Computed values

gaseous SeCl(NMe2) (name: chloro(dimethylamido)selenium) was studied in binary-encounter-Bethe (BEB) theory on Hartree-Fock orbitals with an ωB97M-V threshold (remark: not checked against measurements), where its total electron-impact ionization cross section at 70 eV equals 14.5 Å², its total electron-impact ionization cross section at 100 eV equals 14.0 Å², its total electron-impact ionization cross section at 200 eV equals 10.9 Å², its total electron-impact ionization cross section at 500 eV equals 6.29 Å² and its total electron-impact ionization cross section at 1000 eV equals 3.79 Å².